At the PBEsol ΔSCF on r²SCAN+rVV10 geometries level, a C atom (in C5H7O2; bonded to H and 2 C) of reacted acetylacetone (enol) (split into C5H7O2 (on Al) and H (on O)) on bare amorphous Al2O3 (coverage 0.90 per nm²) (remark: not checked against measurements; one small patch, and a learned potential made the glass; other products may be lower) shows a core-level C 1s binding-energy shift (relative to C bonded to H and 2 C in gaseous Hacac) of 0.32 eV.
At the r²SCAN level, substitutional Bi on the Ti site in amorphous TiSi (mean over sites) (remark: not checked against measurements; a learned potential made the glass) shows a substitution energy (against bulk Bi and bulk Ti) of 3.04 eV.
At the r²SCAN+rVV10 level, Sc single atom + V_S(top) in free-standing 1T-TiS2 monolayer (remark: this method missed its lab check) shows an energy relative to the free atom (at the transition state for passing through) of -3.92 eV, an energy relative to bulk Sc (at the transition state for passing through) of 0.27 eV and an energy relative to an adatom on the pristine sheet (at the transition state for passing through) of 2.25 eV.
At the r²SCAN+rVV10 level, the reaction O-AlMe2* + H2 → O-AlHMe* + CH4 (co-reactant's ligand exchange; following O-H* + AlMe3 → O-AlMe2* + CH4; the grafted Al is bonded to one O and one OH of the surface) on (101) surface of α-cristobalite SiO2 with 4.9 Q³ silanols per nm² (1.63 nm² cell) shows a H-C distance at the transition state (a bond that the reaction forms) of 1.45 Å, a Al-H distance at the transition state (a bond that the reaction forms) of 1.74 Å, a H-H distance at the transition state (a bond that the reaction breaks) of 1.09 Å, a Al-C distance at the transition state (a bond that the reaction breaks) of 2.11 Å and a lower bound on the transition state's imaginary frequency of 1260 cm-1.
At the ωB97M-V//ωB97X-D3(BJ) level, gaseous MnCp(PF3) (name: (cyclopentadienyl)(trifluorophosphine)manganese) (remark: not checked against measurements; spin-contaminated) shows an adiabatic electron affinity of 0.92 eV.
According to r²SCAN on r²SCAN+rVV10 geometries, an unsupported orthorhombic TiO2(001) film (α-PbO2 type, Pbcn, 6 cation layers) (indexed on a 4.5 × 5.5 × 4.9 Å cell, 2×1 cell, with 2 HF taken up on each face per 50 Å² cell) (remark: not checked against measurements; sensitive to the arrangement of H) has a magnitude of the difference between its faces' vacuum levels of 0.00 eV.
According to r²SCAN+rVV10, a surface Ga atom (bonded to 2 O and 2 F, and to Cl of the adsorbate; 1.2 Å below the adsorbate-free surface's top heavy atom; one of 2 alike) beside reacted SiMe3Cl (split into C3H9Si (on F) and Cl (on Ga)) on fluorinated β-Ga2O3(010), with 2.9 terminal F and 8.7 bridging F per nm² (coverage 0.73 per nm²) (remark: the surface is metastable, as it has a lower form; other products may be lower) has a shortest bond length Ga-O of 1.84 Å, a longest bond length Ga-O of 1.85 Å, a shortest bond length Ga-F of 1.96 Å, a longest bond length Ga-F of 1.97 Å and a bond length Ga-Cl (to the adsorbate) of 2.36 Å.
According to HSE06, an N dangling bond (backed by two Ga and one Al) near the interface of Si3N4 on the polar faces of Al0.25Ga0.75N (1.1 Å into the Al0.25Ga0.75N from interface 2, the N face, (000-1), of Al0.25Ga0.75N against Si3N4) (remark: one site in one model; this method failed its lab check on Si and SiC) has a transition level above valence band of Al0.25Ga0.75N (0/-1) of 1.59 eV.
At the r²SCAN ΔSCF on r²SCAN+rVV10 geometries level, a C atom (bonded to H, 2 C and Hf; one of 10 alike) of intact adsorbed HfCp2Cl2 on hydroxylated monoclinic HfO2(-111) surface (2.3 terminal OH/nm², 2.3 bridging OH/nm²) (coverage 0.76 per nm²) (remark: its lab check passed, but had no case like this) shows a core-level C 1s binding energy (from the vacuum level of the adsorbate-free surface, calibrated to one measured line) of 289.61 eV.
According to binary-encounter-Bethe (BEB) theory on Hartree-Fock orbitals with an ωB97M-V threshold, gaseous Hf(MeCp) (name: (methylcyclopentadienyl)hafnium) (remark: not checked against measurements; its ionization threshold is unsure) has a total electron-impact ionization cross section at 8 eV of 1.81 Å², a total electron-impact ionization cross section at 10 eV of 3.55 Å² and a total electron-impact ionization cross section at 12 eV of 5.39 Å².
According to rev-vdW-DF2, BH2 adsorbed on Rh(100) has a net Bader charge on the adsorbate of 0.05 e, a work function change on adsorption (one adsorbate per 1.16 nm²) of 0.01 eV and a highest harmonic wavenumber of the adsorbate of 1302 cm-1.
At the r²SCAN+rVV10 on rescaled rev-vdW-DF2 geometries level, in-diffusion of H at Si/Ti-terminated C54-TiSi2(131) (axes a < b < c, the most weakly bound atom of an adsorbed layer of 9.5 H atoms/nm² (7 per cell), with the others left on the surface, from its most stable site on the surface to that up to 2.15 Å deep) (remark: not checked against measurements) shows an overall barrier (without zero-point energy) of 0.94 eV.
According to DD-PBE0 on HSE06 geometries, Al on Zr's site next to Ge on Zr's site in monoclinic ZrO2 [P21/c] (charge 0, spin 1/2, about C1 symmetry, nucleus: O with 1 Al at 1.93 Å and 1 Zr at 2.21 Å, with the most spin) (remark: a lower, rearranged state exists) has an isotropic ¹⁷O hyperfine coupling a of -48.3 MHz, an axial ¹⁷O hyperfine coupling b (A∥ = a + 2b) of -121 MHz, a quadrupole coupling eQVzz/h of ¹⁷O of -13.6 MHz and a net spin on the atom (in its Voronoi cell) of 0.801 electrons.
At the RPBE-D3//r²SCAN+rVV10 level, SiHMe3 adsorbed on bare wurtzite ZnO(10-10) (coverage 0.75 per nm², reacted: split into SiC3H9 (on O) and H (on Zn), 1 Si-H bond opened) (remark: not checked against measurements; other products may be lower) shows a reactive adsorption energy from the gas (negative if exothermic) of -1.72 eV.
According to RPBE, Mn at the coincidence interface of Ir(111) with Ta-terminated WC-type TaN(0001) (one solute atom per 1.02 nm², matched at 16:13 surface cells, rotated by 13.9°, TaN strained by 2.7% and 2.7%) (remark: the same calculation in r2SCAN missed its lab check; an idealized interface, with no sites tried inside the TaN; the conductor would break within itself first) has a Rice-Wang change in the work of separation per solute atom (negative if embrittling) (solute on the TaN fracture surface) of 0.78 eV.
According to r²SCAN+rVV10, the etch step (*Ge)2(*GeH)Si(OH) + HBr(g) → (*Ge)(*GeH)SiBr(OH) + *GeH (HBr breaking the Si-Ge back bond) on Si0.5Ge0.5(100) with each Si–Ge dimer capped by OH at Si and H at Ge, alternating sides along the row (at the Si that starts bonded to O at 1.66, Ge at 2.39, Ge at 2.39 and Ge at 2.46 Å, whose 2.39 Å bond breaks, 1.22 nm² cell) (remark: one random arrangement of the alloy) has a change in the cell's outward dipole (with the products adsorbed, from the surface before the step) of -0.17 e Å.